## Ti5NbCo4 (space group P4/mmm)
r²SCAN results
stiffness matrix element C11: 269 GPa
stiffness matrix element C12: 91.5 GPa
stiffness matrix element C13: 116 GPa
stiffness matrix element C33: 213 GPa
stiffness matrix element C44: 84.5 GPa
stiffness matrix element C66: 64.8 GPa